Calculated properties

rev-vdW-DF2 predicts that KLu2NbO6 [C2/m] (remark: doubtful: it includes the strain energy of another functional's geometry) has an E_f of -3.15 eV per atom.
r2SCAN meta-GGA gives monoclinic Sr2Cu2TiSe5 (strontium copper titanium selenide) [C2/m, no. 12] an E_f of -1.35 eV per atom.
mBEEF gives trigonal Cs2PbCl6 (cesium lead chloride) [P-3m1, no. 164] an E_f of -1.57 eV per atom.
PBEsol+D3(BJ) predicts that Zn2Al2Se5 [P-3m1] has an E_f of -0.60 eV per atom.
r2SCAN meta-GGA gives tetragonal Sr-Pt-Zn-Mg compound SrPt2ZnMg [I-4m2, no. 119] an E_f of -0.81 eV per atom.
r2SCAN meta-GGA gives tetragonal In2AlGaTe4 (indium aluminum gallium telluride) [I-42m, no. 121] an E_f of -0.42 eV per atom.
HSE06 hybrid DFT gives tetragonal BiSO [I4/mmm, no. 139] (remark: doubtful: it includes the strain energy of another functional's geometry) an E_f of -0.76 eV per atom.
Experiment gives BeS (sphalerite, F-43m) a formation enthalpy of -1.22 eV/atom (powder). DFT (PBEsol) predicts that wurtzite BeS [P6_3mc, no. 186] has an E_f of -1.11 eV per atom.
DFT (PBEsol) gives trigonal SrNi2Sb2 (strontium nickel antimonide) [P-3m1, no. 164] an E_f of -0.39 eV per atom.
HSE06 hybrid DFT predicts that TaW4Ti [Cmm2] (remark: doubtful: it includes the strain energy of another functional's geometry) has an E_f of 0.02 eV per atom.
DFT (PBEsol) predicts that BaSrPtZn [R3m] has an E_f of -0.55 eV per atom.
DFT (PBEsol) predicts that tetragonal ordered W0.5Mo0.5Ru [I4/mmm, no. 139] has an E_f of 0.06 eV per atom.
DFT (PBEsol) gives tetragonal Mg-Y-Lu compound Mg3Y2Lu [P4/mmm, no. 123] an E_f of -0.07 eV per atom.
HSE06 hybrid DFT gives tetragonal Cs2PbClI5 [I4mm, no. 107] an E_f of -1.07 eV per atom.
HSE06 hybrid DFT predicts that orthorhombic FrPdH2 (francium palladium hydride) [Cmcm, no. 63] has an E_f of -0.33 eV per atom.
HSE06 hybrid DFT predicts that monoclinic CdHg2In3Sb3Se3 [Cm, no. 8] has an E_f of -0.35 eV per atom.
rSCAN gives NiTiAl2 [P3m1] an E_f of -0.17 eV per atom.
DFT-LDA gives tetragonal NaHgBiS4 (sodium mercury bismuth sulfide) [I-4, no. 82] an E_f of -0.26 eV per atom.
MS-B86bl predicts that tetragonal GaB4P4Sb [I-4, no. 82] has an E_f of -0.21 eV per atom.
r2SCAN+rVV10 gives Mn2AlGe [I4mm] (remark: doubtful: it includes the strain energy of another functional's geometry) an E_f of 0.03 eV per atom.
SevenNet-l3i5 (machine-learned potential) gives orthorhombic Sc-Hf-Al-Rh compound Sc3HfAl2Rh6 [Immm, no. 71] an E_f of -1.06 eV per atom.
PET-OMAD-S (machine-learned potential) predicts that TiMoC [Pmn21] has an E_f of -0.56 eV per atom.
DFT-LDA gives orthorhombic MgLaNO [Pmc2_1, no. 26] an E_f of -2.17 eV per atom.
BEEF-vdW predicts that Zn2Cd2SSe2Te [Amm2] has an E_f of -0.60 eV per atom.